Computed values

K2GaNpO6 (Fm-3m) by r²SCAN with spin–orbit coupling -> spin splitting of the valence band 0.00 meV, spin-splitting coefficient α_VB 0.00 eV Å, conduction-band spin splitting 0.00 meV, CB spin-splitting coefficient α 0.00 eV Å
C11H15NO4 (P2_1) by r²SCAN with spin–orbit coupling -> spin splitting of the valence band 0.00 meV, conduction-band spin splitting 0.00 meV
Cd5GeCl12 (C2/m) by r²SCAN with spin–orbit coupling -> spin splitting of the valence band 0.00 meV, spin-splitting coefficient α_VB 0.00 eV Å, conduction-band spin splitting 0.00 meV, CB spin-splitting coefficient α 0.00 eV Å
Ag2CuRhF6 (P2_1/c) by r²SCAN with spin–orbit coupling -> spin splitting of the valence band 0.00 meV, spin-splitting coefficient α_VB 0.00 eV Å, conduction-band spin splitting 0.00 meV, CB spin-splitting coefficient α 0.00 eV Å
K2PtTeSe (Imm2) by r²SCAN with spin–orbit coupling -> spin splitting of the valence band 7 meV, spin-splitting coefficient α_VB 0.07 eV Å, conduction-band spin splitting 67 meV
Cs2Hg2GeBr4 (I4/mmm) by r²SCAN with spin–orbit coupling -> spin splitting of the valence band 0.00 meV, spin-splitting coefficient α_VB 0.00 eV Å, conduction-band spin splitting 0.00 meV, CB spin-splitting coefficient α 0.00 eV Å
Sr2CeHfO6 (P21/c) by r²SCAN with spin–orbit coupling -> spin splitting of the valence band 0.00 meV, spin-splitting coefficient α_VB 0.00 eV Å, conduction-band spin splitting 0.00 meV, CB spin-splitting coefficient α 0.00 eV Å
PdB2S4O16 (P-1) by r²SCAN with spin–orbit coupling -> spin splitting of the valence band 0.00 meV, spin-splitting coefficient α_VB 0.00 eV Å, conduction-band spin splitting 0.00 meV, CB spin-splitting coefficient α 0.00 eV Å
monoclinic KPb2Br5 by r²SCAN with spin–orbit coupling -> spin splitting of the valence band 0.00 meV, spin-splitting coefficient α_VB 0.00 eV Å, conduction-band spin splitting 0.00 meV, CB spin-splitting coefficient α 0.00 eV Å
Cs4K2BiP (P-6m2) by r²SCAN with spin–orbit coupling -> spin splitting of the valence band 19 meV, spin-splitting coefficient α_VB 0.22 eV Å, conduction-band spin splitting 0.00 meV
Cs3PdH5 (P4/mbm) by r²SCAN with spin–orbit coupling -> spin splitting of the valence band 0.00 meV, spin-splitting coefficient α_VB 0.00 eV Å, conduction-band spin splitting 0.00 meV, CB spin-splitting coefficient α 0.00 eV Å
C6H14F4N2O2Zr (P-1) by r²SCAN with spin–orbit coupling -> spin splitting of the valence band 0.00 meV, spin-splitting coefficient α_VB 0.00 eV Å, conduction-band spin splitting 0.00 meV, CB spin-splitting coefficient α 0.00 eV Å
Na2BiInO4 (P2/m) by r²SCAN with spin–orbit coupling -> spin splitting of the valence band 0.00 meV, spin-splitting coefficient α_VB 0.00 eV Å, conduction-band spin splitting 0.00 meV, CB spin-splitting coefficient α 0.00 eV Å
SiPBr (Pmn21) by r²SCAN with spin–orbit coupling -> spin splitting of the valence band 7 meV, spin-splitting coefficient α_VB 0.28 eV Å, conduction-band spin splitting 0.00 meV
Ca3O2(SO4) (Cmc2_1) by r²SCAN with spin–orbit coupling -> spin splitting of the valence band 0.00 meV, conduction-band spin splitting 0.00 meV
C10H10Br2HgN6O2 (P-1) by r²SCAN with spin–orbit coupling -> spin splitting of the valence band 0.00 meV, spin-splitting coefficient α_VB 0.00 eV Å, conduction-band spin splitting 0.00 meV, CB spin-splitting coefficient α 0.00 eV Å
Rb2(PF6)Cl (C2/m) by r²SCAN with spin–orbit coupling -> spin splitting of the valence band 0.00 meV, spin-splitting coefficient α_VB 0.00 eV Å, conduction-band spin splitting 0.00 meV, CB spin-splitting coefficient α 0.00 eV Å
C18H10N4O4Zn (P-1) by r²SCAN with spin–orbit coupling -> spin splitting of the valence band 0.00 meV, spin-splitting coefficient α_VB 0.00 eV Å, conduction-band spin splitting 0.00 meV, CB spin-splitting coefficient α 0.00 eV Å
C10H10N6O (C2/c) by r²SCAN with spin–orbit coupling -> spin splitting of the valence band 0.00 meV, spin-splitting coefficient α_VB 0.00 eV Å, conduction-band spin splitting 0.00 meV, CB spin-splitting coefficient α 0.00 eV Å
C3H5N5O6 (P-1) by r²SCAN with spin–orbit coupling -> spin splitting of the valence band 0.00 meV, spin-splitting coefficient α_VB 0.00 eV Å, conduction-band spin splitting 0.00 meV, CB spin-splitting coefficient α 0.00 eV Å
CsSrBr2Cl (P4/mbm) by r²SCAN with spin–orbit coupling -> spin splitting of the valence band 0.00 meV, spin-splitting coefficient α_VB 0.00 eV Å, conduction-band spin splitting 0.00 meV, CB spin-splitting coefficient α 0.00 eV Å
HgAuSe (C2/m) by r²SCAN with spin–orbit coupling -> spin splitting of the valence band 0.00 meV, spin-splitting coefficient α_VB 0.00 eV Å, conduction-band spin splitting 0.00 meV, CB spin-splitting coefficient α 0.00 eV Å
Rb2Te2 (Pbam) by r²SCAN with spin–orbit coupling -> spin splitting of the valence band 0.00 meV, spin-splitting coefficient α_VB 0.00 eV Å, conduction-band spin splitting 0.00 meV, CB spin-splitting coefficient α 0.00 eV Å
La3NSe3 (P2_1/c) by r²SCAN with spin–orbit coupling -> spin splitting of the valence band 0.00 meV, spin-splitting coefficient α_VB 0.00 eV Å, conduction-band spin splitting 0.00 meV, CB spin-splitting coefficient α 0.00 eV Å
CdBe2Se3 (Fdd2) by r²SCAN with spin–orbit coupling -> spin splitting of the valence band 0.00 meV, spin-splitting coefficient α_VB 0.10 eV Å, conduction-band spin splitting 0.00 meV
Hf2N2S (P6_3/mmc) by r²SCAN with spin–orbit coupling -> spin splitting of the valence band 0.00 meV, spin-splitting coefficient α_VB 0.00 eV Å, conduction-band spin splitting 0.00 meV, CB spin-splitting coefficient α 0.00 eV Å
K2Tl2ZnF6 (C2/m) by r²SCAN with spin–orbit coupling -> spin splitting of the valence band 0.00 meV, spin-splitting coefficient α_VB 0.00 eV Å, conduction-band spin splitting 0.00 meV, CB spin-splitting coefficient α 0.00 eV Å
Sr3InP3 (Pnma) by r²SCAN with spin–orbit coupling -> spin splitting of the valence band 0.00 meV, spin-splitting coefficient α_VB 0.00 eV Å, conduction-band spin splitting 0.00 meV, CB spin-splitting coefficient α 0.00 eV Å
NaLaBr4 (P2/c) by r²SCAN with spin–orbit coupling -> spin splitting of the valence band 0.00 meV, spin-splitting coefficient α_VB 0.00 eV Å, conduction-band spin splitting 0.00 meV, CB spin-splitting coefficient α 0.00 eV Å
Cd2ZrF8·6H2O (C2/c) by r²SCAN with spin–orbit coupling -> spin splitting of the valence band 0.00 meV, spin-splitting coefficient α_VB 0.00 eV Å, conduction-band spin splitting 0.00 meV, CB spin-splitting coefficient α 0.00 eV Å
Sn3B3O7F (Pna2_1) by r²SCAN with spin–orbit coupling -> spin splitting of the valence band 31 meV, conduction-band spin splitting 16 meV, CB spin-splitting coefficient α 0.15 eV Å
TlAgThCl6 (P-31c) by r²SCAN with spin–orbit coupling -> spin splitting of the valence band 0.00 meV, spin-splitting coefficient α_VB 0.00 eV Å, conduction-band spin splitting 0.00 meV, CB spin-splitting coefficient α 0.00 eV Å